DFT results

r2SCAN predicts that the (11-22) surface of Ti3O (P-31c) has a work function of 3.78 eV. Experimentally, Ga (Cmce) has a work function of 4.4 eV (polycrystal). r2SCAN predicts that alpha-gallium(001) has a work function of 4.15 eV. As measured, NbN (phase not stated) has a work function of 3.92 eV. r2SCAN gives the (10-12) surface of epsilon-NbN (P63/mmc) a work function of 3.73 eV. r2SCAN predicts that the (10-12) surface of Nb5S8 (P63/mmc) has a work function of 4.62 eV. r2SCAN gives Zr₅Sn₃P(112̄2) (P6₃/mcm, no. 193) a work function of 3.98 eV. r2SCAN predicts that the (01-11) surface of Ir2Al3 (P-3m1) has a work function of 4.59 eV. r2SCAN predicts that the (10-13) surface of ScNi2Ga (P63/mmc) (no spin) has a work function of 4.03 eV. r2SCAN predicts that W₂Al(110) (I4/mmm, no. 139) has a work function of 5.04 eV. r2SCAN predicts that TaMnPt₂(103) (P4/mmm, no. 123) has a work function of 4.60 eV. r2SCAN predicts that Ru₂Ir₃(010) (C2/c, no. 15) has a work function of 5.20 eV. r2SCAN gives ZrTi₂(112̄2) (P6/mmm, no. 191) a work function of 3.73 eV. r2SCAN predicts that SrPd₂Tl₂(012) (Pnma, no. 62) has a work function of 3.40 eV. r2SCAN gives the (001) surface of Zr4PdGa (P4/mcc) a work function of 4.07 eV. r2SCAN predicts that YZr₄N₄(201) (C2/m, no. 12) has a work function of 2.91 eV. r2SCAN predicts that Zr₇Pd₃(110) (P4/mmm, no. 123) has a work function of 3.78 eV. r2SCAN gives NiAs-type nickel bismuthide(112̄3) (P6₃/mmc, no. 194) (ISPIN = 1) a work function of 4.27 eV. r2SCAN gives ZrNbN₂(101̄3) (P6₃/mmc, no. 194) a work function of 2.96 eV. r2SCAN predicts that the (110) surface of VFeAs2 (Pmc21) has a work function of 5.09 eV. r2SCAN predicts that the (10-11) surface of Mg6Al7 (R-3m) has a work function of 3.72 eV. r2SCAN gives TiVTc₂(210) (Fm3̄m, no. 225) a work function of 4.03 eV. r2SCAN gives Mo₂AlC MAX phase(101̄0) a work function of 4.24 eV. r2SCAN predicts that LaCuSn(101̄2) (P6₃/mmc, no. 194) has a work function of 3.22 eV. r2SCAN gives the (110) surface of PrPd2Cu3 (Imm2) a work function of 4.39 eV. r2SCAN predicts that Zr₇N₈(11̄2) (P1̄, no. 2) has a work function of 2.30 eV. r2SCAN predicts that SrAu₄Cd₂(111) (I4/mmm, no. 139) has a work function of 3.72 eV. r2SCAN gives AcCu₃(213̄0) (P6₃/mmc, no. 194) a work function of 3.12 eV. r2SCAN predicts that the (110) surface of TiNbRe2 (Fm-3m) has a work function of 4.61 eV. r2SCAN predicts that the (01-12) surface of Ti6N (R-3) has a work function of 3.79 eV. r2SCAN gives Zr₂AuBe₂(111) (P4/mbm, no. 127) a work function of 3.83 eV. r2SCAN predicts that GdNi₂Zn₃(202̄1) (P6/mmm, no. 191) has a work function of 3.82 eV. r2SCAN gives LaPt₅Ge₂(100) (Immm, no. 71) a work function of 4.45 eV. r2SCAN gives Zr₂NbSi₂(211) (P4/mbm, no. 127) a work function of 3.91 eV.